First-principles data

gas-phase reaction WF6 + H2 → WHF5 + HF / CCSD(T)//PBE0-D3(BJ) (remark: not checked against measurements) / one-step barrier height in enthalpy at 298 K with respect to the free reactants: 196.8 kJ mol⁻¹
reaction Ru(PhEt)* → Ru* + PhEt* on Ru(10-11), PhEt: ethylbenzene / harmonic transition-state theory on RPBE//rev-vdW-DF2 (remark: close to its periodic image, so may depend on the cell's size; DFT didn't follow the whole path) / log10 of the rate constant of the forward reaction in s⁻¹ at 200 °C: -5.1 / log10 of the rate constant of the forward reaction in s⁻¹ at 300 °C: -2.1 / log10 of the rate constant of the forward reaction in s⁻¹ at 400 °C: -0.1 / log10 of the reverse rate constant in s⁻¹ at 300 °C, per site at unit coverages: 0.4
CHCH₂CCCHCHC_ads on iridium (211) / rev-vdW-DF2 / shortest interfacial C–Ir bond, adsorbate C to surface Ir: 1.99 Å / length of the longest C-C bond within the adsorbed species: 1.54 Å
layered hexagonal (held flat) Al0.75Sc0.25N with P on 8.33% of the anion sites, no applied stress, one SQS realization with cell contents Al₃₆Sc₁₂P₄N₄₄ / r2SCAN+rVV10 (remark: not checked against measurements) / energy difference from the wurtzite phase, E − E_wurtzite: 216.3 meV per formula unit